Simulation summary

RuRhAlSi [F-43m, #216], (110) surface plane, 10.4 Å thick by HSE → workfunction 4.93 eV
Ni3Si [Pm-3m], (311) surface, 7.3 Å film by SCAN+rVV10 → workfunction 4.79 eV
MgScNi [P4/mmm], (110) surface, 9.0 Å film by HSEsol → workfunction 3.61 eV
Sr2CaAg6, (10-10)-cut slab, film thickness ca. 7 Å, Miller–Bravais indices {11-20} in the hexagonal parent, Cd substitution at the outermost Ag positions by HSEsol → workfunction 3.47 eV